{"formula": "m-hafnia", "case": "Sn–O defect pair (Sn_{Hf}–O_{i}), charge +1, spin 1/2, about C1 symmetry, nucleus: Sn with 7 O at 2.03 to 2.40 Å, part of the defect, 2.84 Å from the atom with the most spin", "xc": "HSE", "spin-up minus spin-down electron count in the atom's Voronoi cell [electrons]": 0.002, "p contribution to the site's PAW-sphere spin magnetisation [electrons]": 0.001, "d-projected spin magnetization within the atom's PAW sphere [electrons]": 0.001}
{"formula": "4H-silicon carbide", "case": "Be–H defect pair (Be_{Si}–H_{i}), 4H polytype, charge 0, spin 1/2, on the quasi-cubic site of Si, about C1 symmetry, nucleus: Si with 4 C at 1.87 to 1.90 Å, 1.87 Å from the atom with the most spin", "xc": "r2SCAN on HSE06 geometries", "spin-up minus spin-down electron count in the atom's Voronoi cell [electrons]": 0.003}